DFT results

- VSnSe4 (vanadium tin selenide) in C2/m, free-standing 2D crystal, N = 2 layers: LDA electronic density of states near the Fermi level (within about 0.2 eV) 0.481 states/eV per atom, largest local spin magnetic moment μ_spin 0.130 μB
- W2MoSi6 (tungsten molybdenum silicide) in Immm, (0 0 1) surface, t_film = 9.7 Å: r2SCAN electronic density of states near the Fermi level (within about 0.2 eV) 0.477 states/eV per atom
- Al-Ru compound Al2Ru in Fm-3m, (1 1 1) surface, t_film = 13.3 Å: PBE electronic density of states near the Fermi level (within about 0.2 eV) 0.393 states/eV per atom
- Li-Pd-In compound Li2PdIn in F-43m: PBEsol electronic density of states near the Fermi level (within about 0.2 eV) 0.369 states/eV per atom, average vF 8.881 10⁵ m/s
- Ni-Cu compound Ni2Cu5 in C2/m, (1 0 0) surface, t_film = 8.2 Å: PBEsol electronic density of states near the Fermi level (within about 0.2 eV) 0.705 states/eV per atom
- ScInN2 (scandium indium nitride), (11-20)-oriented slab, film thickness ~8 Å, {110}-oriented with respect to the parent cubic axes, Sb in place of the outermost N: rev-vdW-DF2 electronic density of states near the Fermi level (within about 0.2 eV) 0.331 states/eV per atom
- HFeSe2 in Pnma, (100) surface, 17.9 Å film: PBEsol (remark: doubtful) electronic density of states near the Fermi level (within about 0.2 eV) 0.708 states/eV per atom
- TaMoS4 (tantalum molybdenum sulfide) in Cm: PBE+D3(BJ) electronic density of states near the Fermi level (within about 0.2 eV) 0.447 states/eV per atom
- SnSi2 (tin silicide) in I4/mmm, (1 1 0) surface, t_film = 11.8 Å: PBEsol (remark: doubtful: the k-mesh, or the interpolation on it, may be too coarse) electronic density of states near the Fermi level (within about 0.2 eV) 0.421 states/eV per atom
- BaNi2As2 (barium nickel arsenide) in C2/m: r2SCAN electronic density of states near the Fermi level (within about 0.2 eV) 0.653 states/eV per atom
- PtNiGeSi, (110) film, about 7 Å thick ({110} on the underlying tetragonal axes), with Hf for the outermost Ge: PBEsol (remark: doubtful) electronic density of states near the Fermi level (within about 0.2 eV) 0.323 states/eV per atom
- L12 AgPt3 in Pm-3m, (1 1 1) surface, t_film = 4.5 Å: r²SCAN+rVV10 electronic density of states near the Fermi level (within about 0.2 eV) 1.125 states/eV per atom
- LaCu2Si2 in I4/mmm: PBEsol electronic density of states near the Fermi level (within about 0.2 eV) 0.283 states/eV per atom
- hafnium metal, (10-10)-oriented slab, ca. 11 Å thick, outermost hafnium exchanged for scandium: LDA electronic density of states near the Fermi level (within about 0.2 eV) 1.123 states/eV per atom
- NbSiC2 in R3m: r²SCAN+rVV10 electronic density of states near the Fermi level (within about 0.2 eV) 0.444 states/eV per atom, average vF 3.412 10⁵ m/s
- Ti2VC3 (titanium vanadium carbide) in Immm, (0 0 1) surface, t_film = 18.0 Å: PBEsol electronic density of states near the Fermi level (within about 0.2 eV) 0.350 states/eV per atom
- TiWO4 (titanium tungsten oxide) in I-4m2, (1 0 0) surface, t_film = 7.8 Å: r2SCAN electronic density of states near the Fermi level (within about 0.2 eV) 0.143 states/eV per atom
- Pt-Cu-Sn compound PtCuSn2 in P-3m1, (10-10) surface, t_film = 14.1 Å: RPBE (remark: doubtful: the k-mesh, or the interpolation on it, may be too coarse) electronic density of states near the Fermi level (within about 0.2 eV) 0.389 states/eV per atom
- Ag-Pb compound AgPb in Pm-3m, (1 1 0) surface, t_film = 10.4 Å: WC electronic density of states near the Fermi level (within about 0.2 eV) 0.511 states/eV per atom
- Ta2SiS2 in R-3m, sheet, 1 layer: PBE electronic density of states near the Fermi level (within about 0.2 eV) 0.339 states/eV per atom
- Fe-Co compound FeCo3 in P-6m2: PBEsol electronic density of states near the Fermi level (within about 0.2 eV) 1.106 states/eV per atom, average vF 2.606 10⁵ m/s, DOS spin polarization near EF -30.62 %, largest local spin magnetic moment μ_spin 2.095 μB
- diiron silicide in I4/mmm, (0 0 1) surface, t_film = 13.2 Å: LDA electronic density of states near the Fermi level (within about 0.2 eV) 0.980 states/eV per atom, DOS spin polarization near EF -22.02 %, largest local spin magnetic moment μ_spin 2.248 μB
- Ti2BC in P21/m, (1 0 0) surface, t_film = 8.7 Å: PBE electronic density of states near the Fermi level (within about 0.2 eV) 0.354 states/eV per atom
- 1T-vanadium(IV) telluride in P-3m1: PBE+D3(BJ) electronic density of states near the Fermi level (within about 0.2 eV) 0.671 states/eV per atom, average vF 3.225 10⁵ m/s, DOS spin polarization near EF 4.03 %, largest local spin magnetic moment μ_spin 0.770 μB
- Th2CoN3 (thorium cobalt nitride) in Immm, (1 0 0) surface, t_film = 7.0 Å: PBEsol electronic density of states near the Fermi level (within about 0.2 eV) 0.413 states/eV per atom, DOS spin polarization near EF 19.93 %
- β1-NiZn: PBE electronic density of states near the Fermi level (within about 0.2 eV) 0.312 states/eV per atom
- LiAg in P63/mmc, (10-10) surface, 10.2 Å film: PBEsol electronic density of states near the Fermi level (within about 0.2 eV) 0.362 states/eV per atom
- HfNbW2C3 in R3m, (11-20) surface, 7.9 Å film: PBE electronic density of states near the Fermi level (within about 0.2 eV) 0.527 states/eV per atom
- fluorite-type cobalt disilicide in Fm-3m, (1 1 1) surface, t_film = 6.2 Å: PBE electronic density of states near the Fermi level (within about 0.2 eV) 0.573 states/eV per atom
- Co-Pt compound CoPt, (001)-oriented slab, film thickness ~9 Å, {311}-oriented with respect to the parent cubic axes, Ni in place of the outermost Pt: LDA electronic density of states near the Fermi level (within about 0.2 eV) 1.409 states/eV per atom, DOS spin polarization near EF -72.64 %, largest local spin magnetic moment μ_spin 1.768 μB
- W-Mo compound W2Mo5 in C2/m, (0 0 1) surface, t_film = 5.2 Å: PBE electronic density of states near the Fermi level (within about 0.2 eV) 1.227 states/eV per atom
- WC-type molybdenum monocarbide, (11-20) surface, t_film = 8.7 Å: PBEsol electronic density of states near the Fermi level (within about 0.2 eV) 0.463 states/eV per atom